| Compound | System | Theory | Remark | Result |
|---|---|---|---|---|
| a-In-Zn-O (cation ratio In:Zn = 1:5) | O atom (neighbours Zn at 1.93 Å (which has 4 O), Zn at 1.96 Å (4 O), Zn at 1.98 Å (4 O), Zn at 2.07 Å (4 O); 2.62 Å from the defect) at interstitial H (charge 0; as H on metal; nearest metals Zn at 1.7 Å, Zn at 1.8 Å, Zn at 2.1 Å, Zn at 3.0 Å and Zn at 3.1 Å) | LAK on r2SCAN geometries | a learned potential made the glass; the structure isn't a minimum in HSE06; this form is never the stable one in HSE06 | net s spin on the atom (in its PAW sphere) 0.003 electrons; net p spin on the atom (in its PAW sphere) 0.093 electrons |
| amorphous InGaZnO4 quenched at 270 K/ps | In atom (neighbours O at 2.02, 2.12, 2.12, 2.20 and 2.43 Å; nearest metal In at 3.02 Å; 5.57 Å from the defect) at an O vacancy holding one H (charge 0; as H on metal; the missing O was bonded to 1 In, 1 Ga and 1 Zn; nearest metals Zn at 1.4 Å, Ga at 2.0 Å, In at 3.0 Å, In at 3.2 Å and Ga at 3.3 Å) | r2SCAN | a learned potential made the glass; it may ionize in a larger cell; this form is never the stable one in HSE06 | net s spin on the atom (in its PAW sphere) 0.002 electrons; net p spin on the atom (in its PAW sphere) 0.001 electrons; net d spin on the atom (in its PAW sphere) 0.000 electrons |
| a-Ga-Zn-O (cation ratio Ga:Zn = 2:1) | O atom (neighbours Ga at 1.81 Å (which has 4 O), Zn at 1.91 Å (4 O), Zn at 1.96 Å (5 O); 5.08 Å from the defect) at interstitial H (charge 0; as H on metal; nearest metals Zn at 1.7 Å, Zn at 1.8 Å, Zn at 2.1 Å, Ga at 3.3 Å and Ga at 3.5 Å) | r2SCAN | a learned potential made the glass; this form is never the stable one in HSE06 | net s spin on the atom (in its PAW sphere) 0.003 electrons; net p spin on the atom (in its PAW sphere) 0.069 electrons |
| a-Ga-Zn-O (cation ratio Ga:Zn = 5:1) | Ga atom (neighbours O at 1.86, 1.87 and 1.91 Å; H at 2.18 Å; nearest metal Ga at 3.07 Å; 1.7 Å from the defect) with the most spin in its sphere at an O vacancy holding one H (charge 0; as H on metal; the missing O was bonded to 3 Ga; nearest metals Ga at 1.7 Å, Ga at 1.8 Å, Ga at 2.0 Å, Ga at 3.2 Å and Ga at 3.5 Å) | r2SCAN | a learned potential made the glass; this form is never the stable one in HSE06 | net s spin on the atom (in its PAW sphere) 0.118 electrons; net p spin on the atom (in its PAW sphere) 0.087 electrons; net d spin on the atom (in its PAW sphere) 0.006 electrons |
| Ga2O3 (amorphous) | Ga atom (neighbours O at 1.87, 1.87, 1.89 and 2.02 Å; nearest metal Ga at 2.77 Å; 1.95 Å from the defect) at an O vacancy holding one H (charge 0; as H on metal; the missing O was bonded to 4 Ga; nearest metals Ga at 1.6 Å, Ga at 2.0 Å, Ga at 2.2 Å, Ga at 2.2 Å and Ga at 3.3 Å) | LAK on r2SCAN geometries | a learned potential made the glass; it may ionize in a larger cell; this form is never the stable one in HSE06 | net s spin on the atom (in its PAW sphere) 0.044 electrons; net p spin on the atom (in its PAW sphere) 0.044 electrons; net d spin on the atom (in its PAW sphere) 0.014 electrons |
| amorphous mixed oxide of indium, gallium and zinc in the atomic proportions 1:1:4 | In atom (neighbours O at 2.11, 2.12, 2.13, 2.25 and 2.25 Å; nearest metal Ga at 3.25 Å; 4.98 Å from the defect) at an O vacancy (charge +1; the missing O was bonded to 4 Zn; nearest metals Zn at 1.9 Å, Zn at 1.9 Å, Zn at 2.7 Å, Zn at 2.7 Å and Zn at 3.4 Å) | LAK on r2SCAN geometries | a learned potential made the glass; it may ionize in a larger cell; this form is never the stable one in HSE06 | net s spin on the atom (in its PAW sphere) 0.003 electrons; net p spin on the atom (in its PAW sphere) 0.001 electrons; net d spin on the atom (in its PAW sphere) 0.000 electrons |
| amorphous mixed oxide of indium, gallium and zinc in the atomic proportions 2:1:1 | In atom (neighbours O at 2.07, 2.07, 2.07 and 2.12 Å; nearest metal Ga at 3.06 Å; 2.43 Å from the defect) at an O vacancy (charge +1; the missing O was bonded to 3 In and 1 Zn; nearest metals Zn at 1.9 Å, In at 2.0 Å, In at 2.4 Å, In at 2.7 Å and Zn at 3.5 Å) | LAK on r2SCAN geometries | a learned potential made the glass; this form is never the stable one in HSE06 | net s spin on the atom (in its PAW sphere) 0.001 electrons; net p spin on the atom (in its PAW sphere) 0.006 electrons; net d spin on the atom (in its PAW sphere) 0.009 electrons |
| a-In-Ga-O (cation ratio In:Ga = 1:2) | In atom (neighbours O at 2.04, 2.10, 2.17, 2.26, 2.37 and 2.41 Å; nearest metal Ga at 2.96 Å; 5.94 Å from the defect) at an O vacancy holding one H (charge 0; as H on metal; the missing O was bonded to 2 In and 1 Ga; nearest metals Ga at 1.8 Å, In at 2.2 Å, In at 2.3 Å, Ga at 3.0 Å and Ga at 3.4 Å) | HSE06 on r2SCAN geometries | a learned potential made the glass; this form is never the stable one in HSE06 | net s spin on the atom (in its PAW sphere) 0.002 electrons; net p spin on the atom (in its PAW sphere) 0.001 electrons; net d spin on the atom (in its PAW sphere) 0.000 electrons |
| a-Ga-Zn-O (cation ratio Ga:Zn = 1:2) | Ga atom (neighbours O at 1.85, 1.86 and 1.87 Å; nearest metal Zn at 2.56 Å; 2.63 Å from the defect) with the most spin in its sphere at an O vacancy holding one H (charge 0; as H on metal; the missing O was bonded to 1 Ga and 2 Zn; nearest metals Zn at 1.4 Å, Zn at 2.0 Å, Ga at 2.6 Å, Ga at 3.2 Å and Zn at 3.5 Å) | LAK on r2SCAN geometries | a learned potential made the glass; this form is never the stable one in HSE06 | net s spin on the atom (in its PAW sphere) 0.075 electrons; net p spin on the atom (in its PAW sphere) 0.094 electrons; net d spin on the atom (in its PAW sphere) 0.015 electrons |
| amorphous mixed oxide of indium, gallium and zinc in the atomic proportions 1:4:1 | O atom (neighbours Ga at 1.85 Å (which has 4 O), Ga at 1.87 Å (5 O), Ga at 2.20 Å (5 O); 2.36 Å from the defect) at interstitial H (charge 0; as H on metal; nearest metals Zn at 2.0 Å, Ga at 2.1 Å, Ga at 2.6 Å, Ga at 2.9 Å and Ga at 3.2 Å) | LAK on r2SCAN geometries | a learned potential made the glass; this form is never the stable one in HSE06 | net s spin on the atom (in its PAW sphere) 0.003 electrons; net p spin on the atom (in its PAW sphere) 0.055 electrons |
| amorphous In-Ga-Zn oxide (In:Ga:Zn = 2:3:1) | O atom (neighbours In at 2.11 Å (which has 5 O), Ga at 2.14 Å (5 O), In at 2.20 Å (6 O), In at 2.36 Å (4 O); 3.3 Å from the defect) at an O vacancy holding one H (charge 0; as H on metal; the missing O was bonded to 1 In and 2 Ga; nearest metals In at 1.8 Å, Ga at 1.9 Å, Ga at 2.4 Å, Zn at 2.8 Å and In at 3.0 Å) | HSE06 on r2SCAN geometries | a learned potential made the glass; this form is never the stable one in HSE06 | net s spin on the atom (in its PAW sphere) 0.008 electrons; net p spin on the atom (in its PAW sphere) 0.063 electrons |
| amorphous In-Ga-Zn oxide (In:Ga:Zn = 2:1:3) | O atom (neighbours Zn at 1.92 Å (which has 4 O), Zn at 1.93 Å (4 O), Zn at 1.94 Å (3 O), Zn at 2.11 Å (5 O); 5.51 Å from the defect) at an O vacancy (charge +1; the missing O was bonded to 3 In and 1 Zn; nearest metals In at 2.3 Å, In at 2.4 Å, Zn at 2.5 Å, In at 2.8 Å and Ga at 3.0 Å) | r2SCAN | a learned potential made the glass; this form is never the stable one in HSE06 | net s spin on the atom (in its PAW sphere) 0.004 electrons; net p spin on the atom (in its PAW sphere) 0.053 electrons |
| a-In-Zn-O (cation ratio In:Zn = 2:1) | In atom (neighbours O at 2.07, 2.13, 2.21 and 2.22 Å; nearest metal Zn at 3.24 Å; 2.04 Å from the defect) with the most spin in its sphere at an O vacancy (charge +1; the missing O was bonded to 4 In; nearest metals In at 2.0 Å, In at 2.3 Å, In at 2.4 Å, In at 2.8 Å and Zn at 3.7 Å) | HSE06 on r2SCAN geometries | a learned potential made the glass; the structure isn't a minimum in HSE06; it may ionize in a larger cell; this form is never the stable one in HSE06 | net s spin on the atom (in its PAW sphere) 0.148 electrons; net p spin on the atom (in its PAW sphere) 0.093 electrons; net d spin on the atom (in its PAW sphere) 0.003 electrons |
| amorphous In-Ga-Zn oxide (In:Ga:Zn = 1:3:2) | Ga atom (neighbours O at 1.81, 1.83, 1.87 and 1.90 Å; nearest metal Zn at 3.04 Å; 4.14 Å from the defect) at an O vacancy (charge +1; the missing O was bonded to 1 In, 1 Ga and 1 Zn; nearest metals Ga at 1.7 Å, Zn at 2.0 Å, In at 2.5 Å, Ga at 3.1 Å and In at 3.4 Å) | HSE06 on r2SCAN geometries | a learned potential made the glass; this form is never the stable one in HSE06 | net s spin on the atom (in its PAW sphere) 0.003 electrons; net p spin on the atom (in its PAW sphere) 0.005 electrons; net d spin on the atom (in its PAW sphere) 0.002 electrons |
| amorphous mixed oxide of indium, gallium and zinc in the atomic proportions 1:1:2 | In atom (neighbours O at 2.10, 2.11, 2.13, 2.16 and 2.18 Å; nearest metal Zn at 3.04 Å; 4.44 Å from the defect) at an O vacancy (charge +1; the missing O was bonded to 2 In and 2 Zn; nearest metals Zn at 1.8 Å, In at 2.2 Å, In at 2.5 Å, Zn at 2.6 Å and Ga at 3.3 Å) | LAK on r2SCAN geometries | a learned potential made the glass; this form is never the stable one in HSE06 | net s spin on the atom (in its PAW sphere) 0.002 electrons; net p spin on the atom (in its PAW sphere) 0.000 electrons; net d spin on the atom (in its PAW sphere) 0.000 electrons |
| amorphous mixed oxide of indium, gallium and zinc in the atomic proportions 10:1:1 | In atom (neighbours O at 2.08, 2.08, 2.09, 2.20 and 2.21 Å; nearest metal Zn at 3.02 Å; 4.16 Å from the defect) at an O vacancy (charge +1; the missing O was bonded to 2 Ga and 1 Zn; nearest metals Ga at 1.8 Å, Ga at 1.9 Å, Zn at 2.1 Å, Ga at 3.2 Å and In at 3.5 Å) | HSE06 on r2SCAN geometries | a learned potential made the glass; it may ionize in a larger cell; this form is never the stable one in HSE06 | net s spin on the atom (in its PAW sphere) 0.006 electrons; net p spin on the atom (in its PAW sphere) 0.004 electrons; net d spin on the atom (in its PAW sphere) 0.001 electrons |